DFT results

[LAK on r2SCAN geometries] InGaZnO₄ in the amorphous state, O atom (bonded to 1 In, 1 Ga and 2 Zn; 3.50 Å from the defect) at an O vacancy holding two H (charge +2; as one H on metal and a hydroxyl; the missing O was bonded to 2 In, 1 Ga and 1 Zn; nearest metals Ga at 2.0 Å, In at 2.2 Å, Zn at 2.5 Å, In at 2.5 Å and Zn at 3.2 Å) (remark: such values missed their lab check; a learned potential made the glass): ¹⁷O C_Q = 1.36 MHz